Computed values

When Sc$_{2}$CoP in #11 is calculated with r2SCAN meta-GGA, the imaginary part of the interband dielectric function at 3 eV is 9.2 and the imaginary part of the interband dielectric function at 5 eV is 8.8.

We ran r2SCAN+rVV10 on LaYSb in #139 and found that its imaginary part of the interband dielectric function at 3 eV is 9.4 and its imaginary part of the interband dielectric function at 5 eV is 10.

When PtZn$_{2}$ in #63 is calculated with r2SCAN meta-GGA, the imaginary part of the interband dielectric function at 0.5 eV is 76, the imaginary part of the interband dielectric function at 0.75 eV is 45, the imaginary part of the interband dielectric function at 1 eV is 30, the imaginary part of the interband dielectric function at 1.25 eV is 25, the imaginary part of the interband dielectric function at 1.5 eV is 20 and the imaginary part of the interband dielectric function at 2 eV is 12.

When La$_{3}$MgIn$_{2}$ in #164 is calculated with r2SCAN meta-GGA, the imaginary part of the interband dielectric function at 3 eV is 11 and the imaginary part of the interband dielectric function at 5 eV is 5.3.

We ran r2SCAN+rVV10 on Sn$_{4}$AsTe$_{3}$ in #123 and found that its imaginary part of the interband dielectric function at 3 eV is 14 and its imaginary part of the interband dielectric function at 5 eV is 2.5.

We ran r2SCAN meta-GGA on HoAl$_{3}$ in #166 and found that its imaginary part of the interband dielectric function at 0.5 eV is 58, its imaginary part of the interband dielectric function at 0.75 eV is 39, its imaginary part of the interband dielectric function at 1 eV is 31, its imaginary part of the interband dielectric function at 1.25 eV is 32, its imaginary part of the interband dielectric function at 1.5 eV is 33 and its imaginary part of the interband dielectric function at 2 eV is 29.

When Ti$_{2}$V$_{3}$Ni in #166 is calculated with r2SCAN meta-GGA, the imaginary part of the interband dielectric function at 3 eV is 17 and the imaginary part of the interband dielectric function at 5 eV is 8.9.

When Au$_{5}$Zn$_{4}$Bi in #123 is calculated with r2SCAN meta-GGA, the imaginary part of the interband dielectric function at 0.5 eV is 131, the imaginary part of the interband dielectric function at 0.75 eV is 98, the imaginary part of the interband dielectric function at 1 eV is 63, the imaginary part of the interband dielectric function at 1.25 eV is 32, the imaginary part of the interband dielectric function at 1.5 eV is 24 and the imaginary part of the interband dielectric function at 2 eV is 23.

When Hf$_{2}$Ni$_{3}$AuAl$_{2}$ in #156 is calculated with r2SCAN meta-GGA, the imaginary part of the interband dielectric function at 3 eV is 17 and the imaginary part of the interband dielectric function at 5 eV is 10.

We ran r2SCAN meta-GGA on BaZnAsO in #164 and found that its imaginary part of the interband dielectric function at 0.5 eV is 0.26, its imaginary part of the interband dielectric function at 0.75 eV is 0.18, its imaginary part of the interband dielectric function at 1 eV is 0.21, its imaginary part of the interband dielectric function at 1.25 eV is 0.19, its imaginary part of the interband dielectric function at 1.5 eV is 1.0 and its imaginary part of the interband dielectric function at 2 eV is 3.0.

When YAg$_{2}$Sn$_{2}$ in #129 is calculated with r2SCAN meta-GGA, the imaginary part of the interband dielectric function at 3 eV is 13 and the imaginary part of the interband dielectric function at 5 eV is 5.9.

When Ba$_{2}$IrPtAl$_{4}$ in #38 is calculated with r2SCAN meta-GGA, the imaginary part of the interband dielectric function at 0.5 eV is 47, the imaginary part of the interband dielectric function at 0.75 eV is 39, the imaginary part of the interband dielectric function at 1 eV is 35, the imaginary part of the interband dielectric function at 1.25 eV is 23, the imaginary part of the interband dielectric function at 1.5 eV is 14 and the imaginary part of the interband dielectric function at 2 eV is 8.5.